DFT results

At the r2SCAN level, Sn substituting for Ga (site 1 of 2) in Ag2Ga (P-62m) (1 in 9) shows an electronic DOS in a window of about ±0.4 eV centered on the Fermi energy of 0.309 states/eV per atom.
At the PBE+D3(BJ) level, an ultrathin sheet of Ta3S5Te (Cm, #8) (2 layers) shows a cleavage energy of 0.5 J/m².